{"compound": "splitting of CH2NCH2* into CH2N* + CH2* on the mixed hafnium/nitrogen-terminated HfN(100) surface", "method": "rev-vdW-DF2", "remark": "the program warned about an electronic state", "N-C distance in the transition state (breaking bond) [Å]": 2.11, "magnitude of the transition state's imaginary frequency (rigid slab) [cm-1]": 326, "net Bader charge on the adsorbate in the transition state [e]": -1.59, "zero-point correction to the forward barrier [eV]": -0.13}
{"compound": "the reaction CHNC* → CH* + CN* on Ru(0001)", "method": "rev-vdW-DF2", "N-C distance in the transition state (breaking bond) [Å]": 1.80, "magnitude of the transition state's imaginary frequency (rigid slab) [cm-1]": 537, "net Bader charge on the adsorbate in the transition state [e]": -0.99, "zero-point correction to the forward barrier [eV]": -0.08}